Simulation summary

FeMnPt3Ni [P4mm] was studied in GGA-PBEsol (remark: not the ground state), where its density of electronic states g(E) within roughly 0.2 eV on either side of the Fermi level equals 1.286 states/eV per atom, its spin polarization near the Fermi level equals 8.27 %, its largest on-site spin moment equals 3.388 μ_B, its spin-orbit-induced magnetic anisotropy energy (positive for an easy axis) equals 0.705 meV atom⁻¹, its magnetocrystalline anisotropy energy density (positive for an easy axis) equals 8.441 MJ/m³ and its orbital magnetic moment of the most magnetic element equals 0.051 μ_B.